First-principles data

In2SbP in I-42d
functional: DFT-HSE06
ΔH_f: -0.26 eV atom⁻¹

LuMoO₄ in C2/c, no. 15
functional: DFT-r2SCAN
ΔH_f: -2.89 eV atom⁻¹

Ca₃SnSe₄ in R-3m, no. 166
functional: r2SCAN+rVV10
ΔH_f: -1.84 eV atom⁻¹

Fe₂Zn₃ in I4/mmm, no. 139
functional: r2SCAN+rVV10
ΔH_f: 0.02 eV atom⁻¹

TaGa₂ in Cmmm, no. 65
functional: optB86b-vdW
ΔH_f: -0.13 eV atom⁻¹

Sb₃AsS₆ in Pmc2₁, no. 26
functional: r2SCAN+rVV10
ΔH_f: -0.27 eV atom⁻¹

Sr₄MnTi₃O₁₂ in Im-3m, no. 229
functional: r2SCAN+U
ΔH_f: -3.23 eV atom⁻¹

InGa₃O₆ in Cm, no. 8
functional: DFT-HSE06
ΔH_f: -1.79 eV atom⁻¹